r2SCAN+rVV10 predicts that an inhibitor layer of N,N-dimethylaniline (bound by PhNMe2 → C8H10N* + ½ H2) on clean (110) surface of tungsten (1.48 nm² supercell) (remark: this method missed its lab check on layers' densities and losses; its electronic state is in doubt) has a differential reaction energy per molecule between coverages of 2 and 2.7 nm⁻² of 1.16 eV.
rev-vdW-DF2 predicts that an ordered monolayer of C6H6O (R-OH → RO* + ½ H2, R = phenyl) on pristine (111) facet of Cu (remark: not checked against measurements; a small difference, which magnifies errors) has a reaction energy ΔEr per molecule inserted into the monolayer (from 3.64 to 4.55 molecules/nm², negative if downhill) of -0.8 eV and a reaction energy ΔEr per molecule inserted into the monolayer (from 4.55 to 5.21 molecules/nm², negative if downhill) of 0.8 eV.